When the Hf-Fe-Ga compound Hf6FeGa2 (P-62m) (at 8 gigapascals) is calculated with CHGNet 0.3.0 (machine-learned potential), the atomic volume is 18 Å³/atom.
We ran mBEEF on tin platinum oxide (SnPtO4) (Cmmm) and found that its atomic volume is 12 Å³/atom.